Calculated properties

Formula; Space group; System; Theory; Remark; Result
Hf₂Ti₃CN₄; #107; substitutional P on the N site (site 2 of 4), 1 out of 20; HISS; -; electronic DOS in a window of about ±0.4 eV centered on the Fermi energy 0.290 states/eV per atom
Y₆NiSb₂; #189; substitutional Ta on the Y site (11-fold site), 1 out of 18; HSE03; -; "electronic DOS in a window of about ±0.4 eV centered on the Fermi energy 0.660 states/eV per atom; spin polarization near the Fermi level 9.18 %; largest local magnetic moment (spin contribution) 0.624 μ_B"
BaNi₂Al₉; #191; substitutional Ag on the Ni site, 1 out of 4; LAK; -; electronic DOS in a window of about ±0.4 eV centered on the Fermi energy 0.348 states/eV per atom
HfTiC₂; #160; substitutional Mn on the Ti site (site 1 of 4), with 25% manganese; r2SCAN+rVV10; -; "electronic DOS in a window of about ±0.4 eV centered on the Fermi energy 0.145 states/eV per atom; spin polarization near the Fermi level 0.93 %; net μ_spin per cell 2.749 μ_B; largest local magnetic moment (spin contribution) 2.777 μ_B"
MoVSe4; Pmma; neutral Se vacancy (next to 1 Mo and 2 V), 24-atom cell; r2SCAN+rVV10; doubtful; "electronic DOS in a window of about ±0.4 eV centered on the Fermi energy 0.387 states/eV per atom; spin polarization near the Fermi level 2.73 %; net μ_spin per cell 3.34 μ_B; largest local magnetic moment (spin contribution) 1.232 μ_B"
La2Pt4CuSi3; C222; neutral Si vacancy (5-fold site), 40-atom cell; r2SCAN; -; electronic DOS in a window of about ±0.4 eV centered on the Fermi energy 0.485 states/eV per atom
YNi₃Al₂; #65; -; PBEsol; -; electronic DOS in a window of about ±0.4 eV centered on the Fermi energy 0.721 states/eV per atom
Ta2NbAl9; I4/mmm; neutral Al-on-Nb antisite, 48-atom cell; OFR2; -; electronic DOS in a window of about ±0.4 eV centered on the Fermi energy 0.262 states/eV per atom
ZrTaCo4; F-43m; -; r2SCAN; -; "electronic DOS in a window of about ±0.4 eV centered on the Fermi energy 1.047 states/eV per atom; spin polarization near the Fermi level 4.67 %; largest local magnetic moment (spin contribution) 1.433 μ_B"
Sr₃Au₉Ag₂; #12; substitutional Ni on the Au site (8-fold site), 1 out of 18; HSE06; -; electronic DOS in a window of about ±0.4 eV centered on the Fermi energy 0.268 states/eV per atom
YAlSi; #109; -; PBEsol; -; electronic DOS in a window of about ±0.4 eV centered on the Fermi energy 0.214 states/eV per atom
Ca₂CoIn₈; #123; neutral vacant Ca site, calculated in a cell of 33 atoms; PBEsol; -; electronic DOS in a window of about ±0.4 eV centered on the Fermi energy 0.491 states/eV per atom
Sr₂CuO₂ClBr; #107; substitutional La on the Sr site (site 1 of 2), 1 out of 10; PBEsol; -; electronic DOS in a window of about ±0.4 eV centered on the Fermi energy 0.103 states/eV per atom
Co₃AgCu; #6; -; GAM; -; "electronic DOS in a window of about ±0.4 eV centered on the Fermi energy 1.059 states/eV per atom; spin polarization near the Fermi level -74.95 %; largest local magnetic moment (spin contribution) 1.884 μ_B"
Sc8C3O; R-3m; Mo substituting for Sc (next to 3 C), 1 in 16; r2SCAN; -; electronic DOS in a window of about ±0.4 eV centered on the Fermi energy 0.607 states/eV per atom
BaCuBiAs; #129; neutral vacant Bi site, calculated in a cell of 32 atoms; HLE17; -; electronic DOS in a window of about ±0.4 eV centered on the Fermi energy 0.616 states/eV per atom